DFT results

Co₂Ag₂Cu(11-20) slab (R3m, #160), 8.0 Å thick film
functional: r2SCAN
net magnetic moment: 0.76 μB/atom

PtNi₂Cu₃(11-20) slab (P-6m2, #187), 6.4 Å thick film
functional: r2SCAN
net magnetic moment: 0.24 μB/atom

MoRhCo₂(11-20) slab (P3m1, #156), 6.6 Å thick film
functional: SOGGA
net magnetic moment: 0.86 μB/atom

BaCuCrAs2 (I-4m2), (100) surface, 6.1 Å film
functional: PBEsol
remark: doubtful: the cells may differ in a second way, such as a distortion that only some of them made, so their differences needn't come from the stated change
net magnetic moment: 0.55 μB/atom

MnNi₅, slab model of the (10-10) surface, t_film ≈ 7 Å, surface ∥ parent {11-20}_hex, Pt replacing the outermost Ni
functional: HSE06
net magnetic moment: 1.27 μB/atom

FeCo₃Pd₂(10-10) slab (P-3m1, #164), 6.8 Å thick film
functional: r2SCAN
net magnetic moment: 1.55 μB/atom

MnOF₂ (P2₁/c, #14)
functional: HSE06
net magnetic moment: 1.00 μB/atom

Lu₆IrO₁₂ (R-3, #148)
functional: r2SCAN+D3(BJ)
net magnetic moment: 0.16 μB/atom

MnFeCoNi (P3m1), (11-20) surface, 3.7 Å film
functional: r2SCAN
net magnetic moment: 2.47 μB/atom

CoAg₃Cu₂(100) slab (C2/m, #12), 4.1 Å thick film
functional: HSE12
net magnetic moment: 0.33 μB/atom

FeCo₄Ni₇(001) slab (P-1, #2), 6.0 Å thick film
functional: LDA
net magnetic moment: 1.19 μB/atom

Cs₂KMoBr₄Cl₂ (I4/mmm, #139)
functional: HSE06
net magnetic moment: 0.30 μB/atom

D019 Fe₃Ga
functional: HSE06
net magnetic moment: 2.01 μB/atom

Y₂Mn₂ReNiSi₄ (I-4, #82)
functional: vdW-DF2
net magnetic moment: 0.39 μB/atom

SrCo₂Ga₂(100) slab (P4/nmm, #129), 4.2 Å thick film
functional: PBEsol
net magnetic moment: 0.24 μB/atom

Al₂Co₂Ni₂CuAg (Cmmm, #65)
functional: optB88-vdW
net magnetic moment: 0.20 μB/atom

K₂PuCl₆(110) slab (C2/m, #12), 17.6 Å thick film
functional: LDA+U
net magnetic moment: 0.44 μB/atom

CoPt₂Cu₄ (P1, #1)
functional: optB88-vdW
net magnetic moment: 0.28 μB/atom

CrCo₂Ge Heusler alloy(110) slab, 6.0 Å thick film
functional: HSE06
net magnetic moment: 1.33 μB/atom

TlFeBr₃(010) slab (Pnma, #62), 5.7 Å thick film
functional: HISS
net magnetic moment: 0.80 μB/atom

WFe3 (Pm-3m), (111) surface, 6.2 Å film
functional: LDA
net magnetic moment: 0.44 μB/atom

Zr2Fe3Si (P63/mmc), (10-10) surface, 12.8 Å film
functional: PBEsol
net magnetic moment: 0.70 μB/atom

Cr₅Al(100) slab (Cmmm, #65), 8.2 Å thick film
functional: PBEsol
remark: doubtful
net magnetic moment: 0.35 μB/atom

Ti₂Cr₂C₃(10-11) slab (R-3m, #166), 12.7 Å thick film
functional: r2SCAN
net magnetic moment: 0.48 μB/atom